Calculated properties

* LaFeC2 in P4_1: r2SCAN number of 2p electrons per carbon atom in filled states 3.2, barycentre of the filled part of the C 2p band referenced to the Fermi energy -4.75 eV